DFT results

We ran DFT-r2SCAN on a Ga atom (bonded to 4 O and 1 H; to 5 O without the defect; 1.72 Å from the defect) at an O vacancy holding one H (charge -1; as H on metal; the missing O was bonded to 1 In, 1 Ga and 1 Zn; nearest metals Zn at 1.5 Å, Ga at 2.0 Å, In at 2.8 Å, In at 3.2 Å and Ga at 3.3 Å) in a-InGaZnO4 (cooling rate 270 K/ps) (remark: such values missed their lab check; a learned potential made the glass; it may ionize in a larger cell; metals trap two of the electrons, and in HSE06 such forms are almost never as stable as charge +1) and found that its quadrupole coupling C_Q of ⁷¹Ga is 9.7 MHz and its field-gradient asymmetry η is 0.26.